rev-vdW-DF2 run on AlHMe2 adsorbed on Ru(0001), with a full layer of H in fcc hollows, coverage 0.99 per nm², intact (remark: a bond of the surface opens) finished: shortest bond length between an H atom of the adsorbate and an Ru atom of the surface = 1.69 Å